Simulation summary

Task: estimate the r2SCAN result for SnAl3IrY3Ge (P-6, No. 174).
Answer: electronic density of states near the Fermi level (within about 0.2 eV) 0.247 states/eV per atom

Q: What does HSE06+D3(BJ) give for ZrGeSeTe3 (Cmc2_1, No. 36)?
A: The theoretical E_g^dir is 1.079 eV.

Q: What does LDA give for Bi2AsSeCl (I-4m2, No. 119)?
A: The volume per atom is 26.6 Å³/atom.

Task: estimate the r2SCAN result for Bi2TiBa (Cmcm, No. 63).
Answer: heat of formation -0.58 eV per atom